- amorphous Ga2O3 (a-Ga2O3), O atom (bonded to 3 Ga; 3.78 Å from the defect) at interstitial H (charge -1; as H on metal; nearest metals Ga at 1.6 Å, Ga at 2.8 Å, Ga at 2.9 Å, Ga at 3.0 Å and Ga at 3.2 Å): DFT (r2SCAN) (remark: such values missed their lab check; a learned potential made the glass; usually not the lowest form at this charge) ¹⁷O C_Q 7.25 MHz, EFG tensor asymmetry 0.26
- Si, defect pair of substitutional Au and O in an interstitial position (Au_Si–O_i), charge 0, spin 1/2, about Cs symmetry, nucleus: Si with 1 O at 1.62 Å, 2 Si at 2.33 Å and 1 Au at 2.42 Å, 3.99 Å from the atom with the most spin: DD-PBE0 on HSE06 geometries (remark: the isotropic part lacks core polarization) A_iso(²⁹Si) 10.3 MHz, ²⁹Si anisotropic HFCC A_aniso (A∥ = A_iso + 2A_aniso) 0.72 MHz